Simulation summary

## Ru5Ni (P4/mmm)
optB88-vdW results
remark: doubtful: it includes the strain energy of another functional's geometry
formation energy: 0.13 eV/atom

## CaCdHf2O6 (Imm2)
HSE06 results
remark: doubtful: it includes the strain energy of another functional's geometry
formation energy: -3.09 eV/atom

## Ru3CuSi2 (P4/mmm)
r2SCAN results
formation energy: -0.36 eV/atom

## GaAl2As3 (C222)
WC results
formation energy: -0.40 eV/atom